Calculated properties

Calculations on ScHf3Ge4 (Pm) with r²SCAN yield a ⟨V_Bader⟩(Sc) of 11.3 Å³, a ⟨V_Bader⟩(Hf) of 15.5 Å³ and a ⟨V_Bader⟩(Ge) of 22.2 Å³. With r2SCAN+rVV10, we obtain for Ag₃Hg₂In₃Te₈ (P-4, tetragonal) a ⟨V_Bader⟩(Ag) of 25.5 Å³, a ⟨V_Bader⟩(Hg) of 29.8 Å³, a ⟨V_Bader⟩(In) of 24.9 Å³ and a ⟨V_Bader⟩(Te) of 41.2 Å³. With r²SCAN, we obtain for ZrPd7Sn2 (I4/mmm) a ⟨V_Bader⟩(Zr) of 12.5 Å³, a ⟨V_Bader⟩(Pd) of 18.7 Å³ and a ⟨V_Bader⟩(Sn) of 17.9 Å³. Calculations on Ti₃CrPd₁₂ (P4/mmm, tetragonal) with r²SCAN yield a ⟨V_Bader⟩(Ti) of 9.5 Å³, a ⟨V_Bader⟩(Cr) of 11.2 Å³ and a ⟨V_Bader⟩(Pd) of 16.4 Å³. Calculations on Y₄Ni₄Bi₃Sb₅ (P-4m2, tetragonal) with r²SCAN yield a ⟨V_Bader⟩(Y) of 16.4 Å³, a ⟨V_Bader⟩(Ni) of 14.8 Å³, a ⟨V_Bader⟩(Bi) of 32.6 Å³ and a ⟨V_Bader⟩(Sb) of 29.0 Å³. Calculations on SrAuZn₁₁ (C2/m, monoclinic) with r²SCAN yield a ⟨V_Bader⟩(Sr) of 18.1 Å³, a ⟨V_Bader⟩(Au) of 22.3 Å³ and a ⟨V_Bader⟩(Zn) of 15.6 Å³. With r²SCAN, we obtain for alpha-silicon nitride a ⟨V_Bader⟩(Si) of 3.1 Å³ and a ⟨V_Bader⟩(N) of 15.9 Å³. With r2SCAN+rVV10, we obtain for In₂Nb₃S₆ (R32, rhombohedral) a ⟨V_Bader⟩(In) of 28.2 Å³, a ⟨V_Bader⟩(Nb) of 13.1 Å³ and a ⟨V_Bader⟩(S) of 23.1 Å³. Calculations on Cs₃ScCl₆ (C2/c, monoclinic) with r2SCAN+rVV10 yield a ⟨V_Bader⟩(Cs) of 37.6 Å³, a ⟨V_Bader⟩(Sc) of 9.6 Å³ and a ⟨V_Bader⟩(Cl) of 33.4 Å³. With r²SCAN, we obtain for MgZr₂In₂ (P4/mbm, tetragonal) a ⟨V_Bader⟩(Mg) of 8.2 Å³, a ⟨V_Bader⟩(Zr) of 19.7 Å³ and a ⟨V_Bader⟩(In) of 33.1 Å³. With r²SCAN, we obtain for La₇Ru₂Ga₂ (Imm2, orthorhombic) a ⟨V_Bader⟩(La) of 26.5 Å³, a ⟨V_Bader⟩(Ru) of 31.7 Å³ and a ⟨V_Bader⟩(Ga) of 34.5 Å³. With r²SCAN, we obtain for BaSrNb2O6 (P4/mmm) a ⟨V_Bader⟩(Ba) of 21.3 Å³, a ⟨V_Bader⟩(Sr) of 16.5 Å³, a ⟨V_Bader⟩(Nb) of 9.8 Å³ and a ⟨V_Bader⟩(O) of 12.8 Å³.